Crystal	Space group	Case	Theory	Remark	Result
La₂SbSe	R3̄m	(101̄7) slab	r2SCAN	-	workfunction 2.91 eV
NiPPd₅	P4/mmm	(1 0 1) slab	r2SCAN	-	workfunction 4.53 eV
NiO₅SiTi	Pnma	-	r2SCAN	-	magnetic moment per atom 0.00 Bohr magnetons per atom
Ni₃Sc₃Y₂	R3m	-	r2SCAN	-	ΔE_f -0.25 eV per atom
BPt₂Ta	P4/nmm	-	r2SCAN	-	volumetric mass density 17.56 g/cc; ΔE vs. competing phases 320 meV per atom; E_coh 6.78 eV per atom; total DOS at the Fermi energy 0.40 per eV per atom
FeGeScSe₅	Cm	-	r2SCAN+rVV10	-	volumetric mass density 4.51 g/cc; ΔE vs. competing phases 57 meV per atom; E_coh 4.13 eV per atom
BeCu₂HgO₅	C2/m	-	r2SCAN+rVV10	-	magnetic moment per atom 0.00 Bohr magnetons per atom
ordered Hg₀.₂₅Zn₀.₇₅S	Pmn2₁	-	HSE06	-	computed E_g 2.41 eV
CoFe₂Sn	Cmcm	double counting: fixed, bands: pbesol, kelvin: 600	PBEsol+DMFT at 600 K with a fixed double counting, paramagnetic	-	paramagnetic DMFT band gap 0.0 eV; largest dynamically screened local magnetic moment along a single axis in the paramagnetic phase (DMFT) 2.07 μB; max. local √⟨m_z²⟩ (DMFT) 2.47 μB
MgN₂W	P6₃/mmc	-	HSE06	-	computed smallest direct gap 2.41 eV
Fe₈S₈V	Fm3̄m	-	r2SCAN	-	energy difference ΔE = E(AFM) − E(FM) with both states in the same structure -130.2 meV per magnetic atom; Δ(E_↑↓ − E_↑↑) per 1% increase in cell volume 4.15 meV per magnetic atom; local moment size ratio m_FM/m_AFM 1.01
Si2Te3	P6122	scheme: MBD, parts: chains	the tool for HSE06 with many-body dispersion	-	interchain binding energy (HSE06, no dispersion correction) -14 meV/Å
Mn5(HAsO4)2(AsO4)2·4H2O	C2/c	(100) surface	r2SCAN+U	-	surface energy γ 0.56 J m⁻²
NiSc3O6	P-1	-	HSE06	the magnetic order is undecided	maximum atomic magnetic moment μ_max 0.89 μB; magnetization 0.10 T; lowest energy among non-FM spin configurations, referenced to FM 0.0 meV per magnetic atom
Ti3CoB	Pm-3m	-	r2SCAN	-	compression modulus 130 GPa
CdMoTe₂	Cm	-	r2SCAN+rVV10	-	ΔE_f -0.33 eV per atom